DFT results

[PBEsol] spinel dicobalt titanate (Fd-3m): density = 5.324 g/cm³, mean distance to the nearest neighbour = 1.898 Å, lattice constant a = 8.307 Å, mean distance from the Co site to its 6 nearest neighbours = 2.056 Å [expt.: density = 5.1 g/cm³ (cubic, 298 K), a = 8.448 Å]
[PBE] full-Heusler MnFe2Ge: density = 8.626 g/cm³, mean distance to the nearest neighbour = 2.464 Å, lattice constant a = 5.690 Å, mean distance from the Fe site to its 8 nearest neighbours = 2.464 Å
[PBEsol] rhombohedral lithium metaarsenate (R-3c): density = 3.919 g/cm³, mean distance to the nearest neighbour = 1.755 Å, lattice constant a = 5.115 Å, lattice constant c = 14.57 Å [expt.: LiAsO3 (C2/c): density = 3.66 g/cm³ (single crystal, pycnometry)]
[PBEsol] monoclinic Ta2NbPC2 (Pm): density = 10.35 g/cm³, mean distance to the nearest neighbour = 2.189 Å, lattice constant a = 5.495 Å, lattice constant b = 3.016 Å, lattice constant c = 5.547 Å, β of the conventional cell = 117.2 °
[PBE] orthorhombic vanadium(IV) sulfide (Pnnm): density = 3.645 g/cm³, mean distance to the nearest neighbour = 2.299 Å, lattice constant a = 5.721 Å, lattice constant b = 5.744 Å, lattice constant c = 3.190 Å, mean distance from the S site to its 3 nearest neighbours = 2.332 Å
[PBEsol] trigonal In2AlP3 (P3m1): density = 4.090 g/cm³, mean distance to the nearest neighbour = 2.450 Å, lattice constant a = 4.058 Å, lattice constant c = 9.949 Å, mean distance from the P site to its first shell of neighbours = 2.479 Å
[PBE] cubic Ge5SiN8 (F-43m), +0.5% uniaxial deformation along [001]: density = 5.995 g/cm³, mean distance to the nearest neighbour = 1.900 Å, shortest distance from Si to its first shell of neighbours = 1.830 Å, longest distance from Si to its first shell of neighbours = 1.830 Å, mean transverse strain = -0.141 %
[PBEsol] orthorhombic MgScGaO4 (Imma): density = 4.308 g/cm³, mean distance to the nearest neighbour = 2.007 Å, lattice constant a = 5.996 Å, lattice constant b = 6.124 Å, lattice constant c = 8.525 Å, mean distance from the Sc site to its 6 nearest neighbours = 2.092 Å